Computed values

Pd5In2Al in Pbam / r2SCAN meta-GGA / mean interband ε2 from 800 to 2500 nm: 55
RbOsTeO6 in P312 / r2SCAN meta-GGA / electron density of states mass: 3.0 m_e / effective density of conduction states at 300 K: 1.3e+20 per cm³ / distance to the next conduction band of its spin: 0.58 eV / hole mass: 4.7 m_e / hole density of states mass: 6.6 m_e / effective density of valence states at 300 K: 4.3e+20 per cm³
CsNaVCl6 in C2 / r2SCAN+U+rVV10 / effective density of valence states at 300 K: 1.6e+20 per cm³ / distance to the next valence band of its spin: 0.41 eV / distance to the valence top of the other spin: 0.48 eV
HfMoMn4 in F-43m / r2SCAN meta-GGA / mean spins with what they induce (Mn): 2.65 μB
Ti2CrNi9 in P4/mmm / r2SCAN meta-GGA / mean Bader basin volume (Ti): 8.8 Å³ / mean Bader basin volume (Cr): 9.8 Å³ / mean Bader basin volume (Ni): 12.0 Å³
KInAl2Cl8 in R-3 / r2SCAN+rVV10 / nearest neighbours (Al–Cl): 2.14 Å / nearest neighbours (In–Cl): 3.28 Å / nearest neighbours (K–Cl): 3.30 Å
SrInI2Br in Cmcm / r2SCAN+rVV10 / electron mass (along a): 0.36 m_e / electron mass (along c): 0.56 m_e / electron mass (along b): 1.3 m_e
CsCuOsBr6 in P312 / HSE06 hybrid DFT / calculated least direct gap: 0.74 eV
VZn8 in I4/mmm / r2SCAN meta-GGA / states at the Fermi level: 0.34 per eV per atom
Hf3Cu2Al3 in Cmcm / r2SCAN meta-GGA / width of hyperbolic range: 0.00 eV / mean interband ε2 from 800 to 2500 nm: 37
Y5TeSe5 in C2/m / r2SCAN+rVV10 / unscreened plasma energy of free electrons: 4.03 eV / least unscreened plasma energy over polarisations: 3.20 eV / lowest plasmon: 1.83 eV / width of clear window above plasmon: 0.05 eV / sunlight absorbed by an opaque piece: 56 % / daylight through a 10 nm film: 86 %
La2Ru2Zn15 in R-3m / r2SCAN meta-GGA / states at the Fermi level: 0.28 per eV per atom
GdYCu2O2S2 in P4mm / r2SCAN shifted to the HSE06 gap / refractive index at long wavelengths: 2.50 / electronic permittivity: 6.25 / refractive index at 589 nm: 2.64 / birefringence at long wavelengths: 0.102 / birefringence at 589 nm: 0.137 / onset of direct absorption at 1 per μm: 2.79 eV
C7H9Cl2GaN in C2/m / r2SCAN+rVV10 / mean Bader basin volume (N): 13.6 Å³ / mean Bader basin volume (H): 6.8 Å³ / mean Bader basin volume (Ga): 14.9 Å³ / mean Bader basin volume (C): 10.3 Å³ / mean Bader basin volume (Cl): 34.4 Å³
LaPd2Sb2 in I4/mmm / r2SCAN meta-GGA / resistivity times mean free path along worst axis: 23.7 ×10⁻¹⁶ Ω m²
Sc2HfIr3 in P4/mmm / r2SCAN meta-GGA / states at the Fermi level per eV per atom of its element (Sc 3d): 0.19 / states at the Fermi level per eV per atom of its element (Hf 5d): 0.37 / states at the Fermi level per eV per atom of its element (Ir 5d): 0.24
CrRhO4 in I41md / r2SCAN+U / volume: 10.0 Å³/atom
K3AcU2O9 in P-3m1 / r2SCAN meta-GGA / calculated least direct gap: 2.13 eV / calculated band gap with spin-orbit coupling: 1.50 eV
Zr4Al2S in C2/m / r2SCAN meta-GGA / unscreened plasma energy of free electrons: 3.47 eV / least unscreened plasma energy over polarisations: 2.84 eV / lowest plasmon: 16.78 eV / sunlight absorbed by an opaque piece: 47 % / daylight through a 10 nm film: 26 % / width of hyperbolic range: 0.00 eV
RbGdMo2O8 in P-3m1 / HSE06 hybrid DFT / calculated band gap: 5.51 eV
alpha-MnGa2S4 / r2SCAN meta-GGA / mean Bader basin volume (Mn): 11.7 Å³ / mean Bader basin volume (Ga): 12.6 Å³ / mean Bader basin volume (S): 27.5 Å³
La8Rh5Ir in I-4 / r2SCAN meta-GGA / electrons per atom (filled shells, La 5d): 2.1 / band centre from the Fermi level (filled shells, La 5d): -2.15 eV / electrons per atom (filled shells, La 4f): 0.2 / band centre from the Fermi level (filled shells, La 4f): -1.96 eV / electrons per atom (filled shells, Rh 4d): 8.4 / band centre from the Fermi level (filled shells, Rh 4d): -2.28 eV
Ca3SbP in Pmmn / r2SCAN+rVV10 / mean Bader charge (Ca): 1.40 e / mean Bader charge (Sb): -2.07 e / mean Bader charge (P): -2.12 e
Ba2AuGa3Sn4 in P-4m2 / r2SCAN meta-GGA / states at the Fermi level per eV per atom of its element (Ba 5d): 0.22 / states at the Fermi level per eV per atom of its element (Au 5d): 0.069 / states at the Fermi level per eV per atom of its element (Ga 4s): 0.078 / states at the Fermi level per eV per atom of its element (Ga 4p): 0.19 / states at the Fermi level per eV per atom of its element (Sn 5s): 0.049 / states at the Fermi level per eV per atom of its element (Sn 5p): 0.32
RbMoO2(AsO4) in Fddd / r2SCAN shifted to the HSE06 gap / onset of direct absorption at 1 per μm: 4.56 eV / calculated onset above band gap: 0.36 eV / onset of direct absorption at 10 per μm: 5.12 eV / direct absorption at 589 nm: 0.00 per μm / efficiency of an ideal solar cell 0.5 μm thick by direct absorption: 0.0 %
SrPd4In6 in I-42m / r2SCAN meta-GGA / mean Bader charge (Sr): 1.37 e / mean Bader charge (Pd): -0.84 e / mean Bader charge (In): 0.33 e
Mg4AgZn in I422 / r2SCAN meta-GGA / colour CIELAB (L*): 93 / colour CIELAB (a*): 2 / colour CIELAB (b*): 1 / colour CIELAB (C*): 2
NaAg2Cl5 in Cmcm / r2SCAN+rVV10 / mean Bader charge (Na): 0.89 e / mean Bader charge (Ag): 0.83 e / mean Bader charge (Cl): -0.51 e
MoRh2 in Pnma / r2SCAN meta-GGA / states at the Fermi level: 0.62 per eV per atom
Na6OsO6 in R-3 / r2SCAN meta-GGA / field gradient Vzz (Na): -2.01 ×10²¹ V/m² / field gradient's asymmetry (Na): 0.53 / quadrupole coupling size (Na): 5.06 MHz / highest NQR line (Na): 2.65 MHz / field gradient Vzz (O): 7.68 ×10²¹ V/m² / field gradient's asymmetry (O): 0.22
SrCuIn3 in I4mm / r2SCAN meta-GGA / bulk modulus: 53 GPa
Mn12Zn4CN3 in P4/mmm / r2SCAN meta-GGA / plasma frequency: 2.13 eV / rms Fermi velocity: 2.27 ×10⁵ m/s / resistivity times mean free path: 29.3 ×10⁻¹⁶ Ω m² / lowest plasma frequency: 1.16 eV / highest plasma frequency: 2.48 eV / resistivity times mean free path along best axis: 22.4 ×10⁻¹⁶ Ω m²